First-principles data

When tetragonal Sc4SbTe4 in I4/m, tetragonal is calculated with vdW-DF-C09, the density of states within about 0.2 eV of the Fermi level is 0.371 states/eV per atom.
When trigonal MoSiO2 in P3m1, trigonal (at p = 4 GPa) is calculated with optB88-vdW, the density of states within about 0.2 eV of the Fermi level is 0.303 states/eV per atom and the mean Fermi velocity is 5.756 10⁵ m/s.
We ran HSE06 on rhombohedral ZrIrNiSn in R3m, rhombohedral ([11-20] axis strained uniaxially by +1.2%) and found that its density of states within about 0.2 eV of the Fermi level is 0.548 states/eV per atom and its mean Fermi velocity is 4.386 10⁵ m/s.
When rutile tantalum dioxide is calculated with r²SCAN, the density of states within about 0.2 eV of the Fermi level is 0.379 states/eV per atom.
We ran PBEsol on hexagonal La6FeBi2 in P-62m, hexagonal (in the Y6FeBi2 lattice) and found that its density of states within about 0.2 eV of the Fermi level is 1.379 states/eV per atom.
We ran mTASK on tetragonal MnPtCu2 in P4/mmm, tetragonal (at p = 10 GPa) and found that its density of states within about 0.2 eV of the Fermi level is 0.175 states/eV per atom, its mean Fermi velocity is 8.833 10⁵ m/s, its spin polarisation near the Fermi level is -6.13 % and its largest spin moment on one atom is 4.272 μB.
When hexagonal MoNi5 in P-62m, hexagonal is calculated with OFR2, the density of states within about 0.2 eV of the Fermi level is 1.154 states/eV per atom.
When hexagonal Ti2TaCu6 in P6/mmm, hexagonal (at p = 6 GPa) is calculated with PBEsol, the density of states within about 0.2 eV of the Fermi level is 0.474 states/eV per atom.
When rhombohedral Nb2Co3Sn2 in R3m, rhombohedral is calculated with BEEF-vdW, the density of states within about 0.2 eV of the Fermi level is 0.981 states/eV per atom, the spin polarisation near the Fermi level is -41.64 % and the largest spin moment on one atom is 1.155 μB.
When hexagonal TiFeSb in P63mc, hexagonal is calculated with SCAN+rVV10 (remark: doubtful), the density of states within about 0.2 eV of the Fermi level is 0.544 states/eV per atom, the spin polarisation near the Fermi level is -28.12 % and the largest spin moment on one atom is 1.991 μB.
When infinite-layer LaNiO2 is calculated with r²SCAN+SOC, the density of states within about 0.2 eV of the Fermi level is 0.118 states/eV per atom, the largest spin moment on one atom is 0.932 μB and the largest orbital moment on one atom, in size is 0.069 μB.
When Zr5Se4 in I4/m is calculated with r²SCAN, the density of states within about 0.2 eV of the Fermi level is 0.624 states/eV per atom.
We ran r²SCAN on tetragonal NaAlSi in P4/nmm, tetragonal and found that its density of states within about 0.2 eV of the Fermi level is 0.104 states/eV per atom.
We ran OFR2 on orthorhombic YZnGa in Imm2, orthorhombic and found that its density of states within about 0.2 eV of the Fermi level is 0.603 states/eV per atom.
We ran HISS on trigonal Nb2W3Mo4 in P-3m1, trigonal and found that its density of states within about 0.2 eV of the Fermi level is 0.280 states/eV per atom.
When monoclinic Zr2FeSi2 in C2/m, monoclinic is calculated with PBEsol, the density of states within about 0.2 eV of the Fermi level is 0.555 states/eV per atom, the shear modulus (Hill average) is 105.7 GPa, the Young's modulus (Hill average) is 262.4 GPa, the Poisson's ratio (Hill average) is 0.242, the longitudinal speed of sound in a polycrystal is 7.056 km/s and the transverse speed of sound in a polycrystal is 4.118 km/s.
When orthorhombic Sc4BiSe3 in Pmmm, orthorhombic is calculated with HSE06, the density of states within about 0.2 eV of the Fermi level is 0.451 states/eV per atom, the shear modulus (Hill average) is 43.16 GPa, the Young's modulus (Hill average) is 110.1 GPa, the Poisson's ratio (Hill average) is 0.275, the longitudinal speed of sound in a polycrystal is 4.840 km/s and the transverse speed of sound in a polycrystal is 2.695 km/s.
When hexagonal PuS (plutonium monosulfide) in P63/mmc, hexagonal (starting from the NiAs-type structure) is calculated with PBEsol, the density of states within about 0.2 eV of the Fermi level is 2.808 states/eV per atom, the mean Fermi velocity is 0.838 10⁵ m/s, the spin polarisation near the Fermi level is 87.63 %, the largest spin moment on one atom is 5.383 μB and the energy relative to the Pm-3m structure is -57.04 meV/atom.
When TiNiGe in P-62m (at 20 GPa) is calculated with PBEsol, the density of states within about 0.2 eV of the Fermi level is 0.614 states/eV per atom.
We ran r²SCAN+rVV10 on orthorhombic Cu4Zn3 in Immm, orthorhombic (at p = 5 GPa) and found that its density of states within about 0.2 eV of the Fermi level is 0.250 states/eV per atom.
We ran r²SCAN-L on MgY2GaO in P4/mmm and found that its density of states within about 0.2 eV of the Fermi level is 0.632 states/eV per atom.
We ran r²SCAN on tetragonal Nb7Sn in I4/mmm, tetragonal and found that its density of states within about 0.2 eV of the Fermi level is 1.139 states/eV per atom.
When hexagonal AgCu7 in P-6m2, hexagonal is calculated with SCAN, the density of states within about 0.2 eV of the Fermi level is 0.301 states/eV per atom.
We ran PBEsol on monoclinic ordered AgSbSe0.5S2.5 in Cm, monoclinic (at p = 6 GPa) and found that its density of states within about 0.2 eV of the Fermi level is 0.513 states/eV per atom.
When tetragonal UGeSe in I4/mmm, tetragonal ([001] axis strained uniaxially by +0.5%) is calculated with mBEEF, the density of states within about 0.2 eV of the Fermi level is 1.598 states/eV per atom, the spin polarisation near the Fermi level is 87.12 % and the largest spin moment on one atom is 2.136 μB. Measurements on unstrained UGeSe (UGeTe type, I4/mmm) find an ordered moment of 0.3 μB (for U).
When Nb in Im-3m (+3.6% shear strain between [110] and [001]) is calculated with vdW-DF-C09, the density of states within about 0.2 eV of the Fermi level is 1.529 states/eV per atom and the mean Fermi velocity is 5.580 10⁵ m/s.
When tetragonal NbRuIr2 in P4/mmm, tetragonal is calculated with vdW-DF3-opt2, the density of states within about 0.2 eV of the Fermi level is 0.681 states/eV per atom and the mean Fermi velocity is 5.249 10⁵ m/s.
When A15 triniobium aluminide in Pm-3n, cubic ([001] axis strained uniaxially by -0.5%) is calculated with PBEsol, the density of states within about 0.2 eV of the Fermi level is 1.507 states/eV per atom, the energy relative to the unstrained cell is 0.072 meV/atom and the uniaxial stress, positive in tension is -0.470 GPa.
When rutile iridium oxide is calculated with vdW-DF-C09, the density of states within about 0.2 eV of the Fermi level is 0.470 states/eV per atom.
We ran SG4 on WC-type tantalum nitride (shear strain of +6.75% between the [1-100] and [11-20] directions) and found that its density of states within about 0.2 eV of the Fermi level is 0.036 states/eV per atom, its energy relative to the unstrained cell is 36.22 meV/atom and its shear stress is 16.40 GPa.
When MoSe2 in P21/m (-1.2% biaxial strain in the (001) plane) is calculated with rev-vdW-DF2 (remark: doubtful: the average over energy may be far from the value at the Fermi level itself, and can even change the other way), the density of states within about 0.2 eV of the Fermi level is 0.239 states/eV per atom.
When orthorhombic Cr3B4 in Immm, orthorhombic ([001] axis strained uniaxially by -2.4%) is calculated with v2-sregTM, the density of states within about 0.2 eV of the Fermi level is 0.667 states/eV per atom.